α-quartz SiO2 [P3_221, trigonal], (C_Si–F_O) defect complex, charge 0, spin 1/2, about C1 symmetry, nucleus: O with 2 Si at 1.61 Å, 3.76 Å from the atom with the most spin by r2SCAN on HSE06 geometries => quadrupole coupling eQVzz/h of ¹⁷O -5.30 MHz, net spin on the atom (in its Voronoi cell) 0.004 electrons
baddeleyite-type HfO2, point defect Cr_Hf, charge +1, spin 1/2, about C1 symmetry, nucleus: O with 1 Cr at 1.77 Å and 2 Hf at 2.15 to 2.19 Å, 1.77 Å from the atom with the most spin by r2SCAN on HSE06 geometries => quadrupole coupling eQVzz/h of ¹⁷O -3.49 MHz, net spin on the atom (in its Voronoi cell) 0.020 electrons
α-Al2O3 [R-3c], Fe on Al's site, charge +2, spin 3/2, about C3 symmetry, nucleus: O with 3 Al at 1.90 to 2.03 Å and 1 Fe at 1.91 Å, 1.91 Å from the atom with the most spin, mean of 3 alike by r2SCAN on HSE06 geometries => quadrupole coupling eQVzz/h of ¹⁷O -5.11 MHz, net spin on the atom (in its Voronoi cell) -0.009 electrons
β-Ga2O3, (C_O–F_O) defect complex, charge 0, spin 1/2, on the O site with 3 Ga at a mean 1.91 Å and the O site with 3 Ga at a mean 1.87 Å, about C1 symmetry, nucleus: O with 3 Ga at 1.87 to 1.93 Å, 3.04 Å from the atom with the most spin by r2SCAN on HSE06 geometries (remark: this charge is never the stable one) => quadrupole coupling eQVzz/h of ¹⁷O 4.84 MHz, net spin on the atom (in its Voronoi cell) 0.012 electrons
HfSiO4 [I41/amd], N on O's site next to interstitial H, charge +1, spin 1/2, about C1 symmetry, nucleus: O with 1 Si at 1.63 Å and 2 Hf at 2.14 to 2.30 Å, 2.5 Å from the atom with the most spin by r2SCAN on HSE06 geometries (remark: this charge is never the stable one) => quadrupole coupling eQVzz/h of ¹⁷O -2.11 MHz, net spin on the atom (in its Voronoi cell) 0.096 electrons
HfZrO4 [Pc], Cu on Hf's site, polar orthorhombic phase, Hf and Zr in alternate (001) planes, charge -2, spin 1/2, about C1 symmetry, nucleus: O with 1 Cu at 1.99 Å, 1 Hf at 2.08 Å and 1 Zr at 2.09 Å, 1.99 Å from the atom with the most spin, mean of 2 alike by r2SCAN on HSE06 geometries (remark: the sign means little, as η is near 1) => quadrupole coupling eQVzz/h of ¹⁷O -2.78 MHz
Mg1 O1, point defect C_O, charge +3, spin 1/2, about Cs symmetry, nucleus: O with 6 Mg at 1.90 to 2.20 Å, 3.09 Å from the atom with the most spin, mean of 2 alike by r2SCAN on HSE06 geometries (remark: this charge is never the stable one) => quadrupole coupling eQVzz/h of ¹⁷O 0.69 MHz, net spin on the atom (in its Voronoi cell) 0.008 electrons
A-La2O3, point defect V_O, charge +1, spin 1/2, on the O site with 6 La at a mean 2.73 Å, about D3d symmetry, nucleus: O with 4 La at 2.37 to 2.40 Å, 2.4 Å from the atom with the most spin, mean of 6 alike by r2SCAN on HSE06 geometries => quadrupole coupling eQVzz/h of ¹⁷O -0.41 MHz, net spin on the atom (in its Voronoi cell) 0.002 electrons
wurtzite ZnO [P63mc], Ag on Zn's site, charge 0, spin 1/2, about C3v symmetry, nucleus: O with 3 Zn at 2.00 Å and 1 Ag at 2.08 Å, 2.08 Å from the atom with the most spin by r2SCAN on HSE06 geometries => quadrupole coupling eQVzz/h of ¹⁷O -4.43 MHz, net spin on the atom (in its Voronoi cell) 0.271 electrons
anatase TiO2 [I41/amd], Fe on Ti's site, charge +1, spin 3/2, about D2d symmetry, nucleus: O with 1 Fe at 1.85 Å and 2 Ti at 1.98 Å, 1.85 Å from the atom with the most spin, mean of 2 alike by r2SCAN on HSE06 geometries (remark: a lower, rearranged state exists) => quadrupole coupling eQVzz/h of ¹⁷O -4.17 MHz, net spin on the atom (in its Voronoi cell) 0.065 electrons
monoclinic ZrO2 [P2_1/c, monoclinic], point defect Si_Zr, charge -1, spin 1/2, about C1 symmetry, nucleus: O with 1 Si at 1.66 Å and 2 Zr at 2.13 to 2.22 Å, 1.66 Å from the atom with the most spin by r2SCAN on HSE06 geometries => quadrupole coupling eQVzz/h of ¹⁷O -3.13 MHz, net spin on the atom (in its Voronoi cell) 0.051 electrons
cubic In2O3, (Ti_In–O_i) defect complex, charge 0, spin 1/2, on the In site with 6 O at a mean 2.19 Å, about C1 symmetry, nucleus: O with 1 Ti at 2.10 Å, 3 In at 2.12 to 2.23 Å and 1 O at 2.40 Å, 2.4 Å from the atom with the most spin by DD-PBE0 on HSE06 geometries (remark: this charge is never the stable one; the sign means little, as η is near 1) => quadrupole coupling eQVzz/h of ¹⁷O -1.04 MHz
rutile GeO2 [P42/mnm], N on O's site next to a vacancy of O, charge +2, spin 1/2, about C2v symmetry, nucleus: O with 3 Ge at 1.88 to 1.90 Å, 3.21 Å from the atom with the most spin, mean of 2 alike by r2SCAN on HSE06 geometries => quadrupole coupling eQVzz/h of ¹⁷O 7.79 MHz, net spin on the atom (in its Voronoi cell) 0.002 electrons
monoclinic Ga1 In1 O4 Zn1 [P2/m, monoclinic], point defect Li_Zn, Ga and Zn ordered in rows, charge +1, spin 1, about C1 symmetry, nucleus: O with 1 Li at 1.95 Å and 3 In at 2.14 to 2.16 Å, 2.83 Å from the atom with the most spin by r2SCAN on HSE06 geometries => quadrupole coupling eQVzz/h of ¹⁷O 1.61 MHz, net spin on the atom (in its Voronoi cell) 0.114 electrons